Computed values

Formula & Case & Method & Remark & Core-level C 1s binding-energy shift (relative to C bonded to O and 2 C in gaseous Hthd, a mean over 2 such atoms) [eV] \\
\hline
α-cristobalite SiO2(101) with 2.4 OSiMe3 and 2.4 OH per nm² & C atom (in a molecule with no bond to the surface; bonded to O and 2 C; one of 2 alike) of intact adsorbed 2,2,6,6-tetramethyl-3,5-heptanedione (enol), coverage 0.61 per nm² & HSE06 ΔSCF on r2SCAN+rVV10 geometries & not checked against measurements; one of several forms of this termination & -0.11 \\